Computed values

Cd₂TiSnO₆ (R3); PBE (remark: doubtful: it includes the strain energy of another functional's geometry); energy of mixing from CdSnO3 and CdTiO3 in the R-3 structure 25.79 meV/atom